With transition-state theory on r2SCAN+rVV10 (no better than guessing on published processes), we obtain for the initial uptake of bis(ethylbenzene)molybdenum after the inhibitor aniline (100 Pa; a layer with a one-molecule gap in each cell wherever it stays) on bare TiN(100) versus amorphous Al2O3 with 7.2 OH per nm² (P_prec = 10 Pa) (remark: this method missed its lab check on sticking probabilities; first steps on ideal surfaces, not a film's selectivity; one patch of a glass that a learned potential made; the slab has a lower form; this approach missed its lab check on selectivity; uptake on TiN(100) is rough) a log10 of the uptake rate ratio, TiN(100) versus Al2O3, 150 °C of -6.0.